LiI [P3̄m1, No. 164], +1% uniaxial deformation along [11̄00] / PET-OMat-S+D3(BJ) (machine-learned potential) / lowest zone-centre optic mode frequency (negative when imaginary) 46.76 cm⁻¹
InAlP₂ [I4̄2d, No. 122], -3% equibiaxial strain in (001) / rVV10 / lowest zone-centre optic mode frequency (negative when imaginary) 77.84 cm⁻¹
TlCl₂Br [Cm, No. 8], P = 4.5 GPa / SevenNet-l3i5+D3(BJ) (machine-learned potential) / lowest zone-centre optic mode frequency (negative when imaginary) 31.98 cm⁻¹
NbCdI₄ [C2/m, No. 12] / LDA / lowest zone-centre optic mode frequency (negative when imaginary) 49.85 cm⁻¹
TlSbF₄ [C2, No. 5], -1% equibiaxial strain in (001) / HSE / lowest zone-centre optic mode frequency (negative when imaginary) 39.71 cm⁻¹
LiO [P42/mnm], at 6 GPa / GGA-PBEsol (remark: doubtful: two programs disagree under PBEsol) / lowest zone-centre optic mode frequency (negative when imaginary) 24.35 cm⁻¹
Ir5Ni [P4/mmm] / HSE / lowest zone-centre optic mode frequency (negative when imaginary) 82.52 cm⁻¹
3R-NbSe₂, +1% biaxial strain in (0001), no Poisson relaxation / BEEF-vdW / lowest zone-centre optic mode frequency (negative when imaginary) 121.5 cm⁻¹
Co₄N [Pm3̄m, No. 221], +2.4% equibiaxial strain in (001) / GGA-PBEsol / lowest zone-centre optic mode frequency (negative when imaginary) 83.34 cm⁻¹
Cu₃VS₃Se [R3m, No. 160], uniaxial ε_[112̄0] = +1.5%, ε_⊥ = 0 / GGA-PBEsol / lowest zone-centre optic mode frequency (negative when imaginary) 88.71 cm⁻¹ / orientationally averaged electronic relative permittivity ε_r,∞ 7.796 / orientationally averaged refractive index in the long-wavelength limit 2.792
BaSrPF [P4/nmm, No. 129] / r²SCAN / lowest zone-centre optic mode frequency (negative when imaginary) 31.23 cm⁻¹ / orientationally averaged electronic relative permittivity ε_r,∞ 5.410 / orientationally averaged refractive index in the long-wavelength limit 2.326
FeSi₂ [Fm3̄m, No. 225], +1% biaxial strain in (111), no Poisson relaxation / HSE / lowest zone-centre optic mode frequency (negative when imaginary) 258.0 cm⁻¹
CdI2-type NiO₂, +1.2% shear, axes [11̄00] and [0001] / LDA (remark: doubtful: it relaxed to a cell whose proportions differ from the given one's by over 8%) / lowest zone-centre optic mode frequency (negative when imaginary) 512.3 cm⁻¹
Ba₂SrNSb [P4/mmm, No. 123] / AM05 / lowest zone-centre optic mode frequency (negative when imaginary) -71.41 cm⁻¹
K₂BaMo₂O₈ [R3̄m, No. 166], +2% uniaxial deformation along [11̄00] / GGA-PBEsol / lowest zone-centre optic mode frequency (negative when imaginary) -42.50 cm⁻¹ / orientationally averaged electronic relative permittivity ε_r,∞ 3.110 / orientationally averaged refractive index in the long-wavelength limit 1.763
10H-ZnS [P6₃mc, No. 186], +1.5% equibiaxial strain in (112̄0) / GGA-PBEsol / lowest zone-centre optic mode frequency (negative when imaginary) 27.07 cm⁻¹ / orientationally averaged electronic relative permittivity ε_r,∞ 6.098 / orientationally averaged refractive index in the long-wavelength limit 2.469; vs observed: unstrained ZnS (cubic): refractive index 2.368 (wavelength not clearly stated); unstrained ZnS (phase not stated): electronic permittivity 5.14 (298 K)